tetragonal AuNi5Te8 (I-4m2), Zn(Ni) defect (4-fold site), site fraction 1/10 by r2SCAN+rVV10 => substitution energy -0.11 eV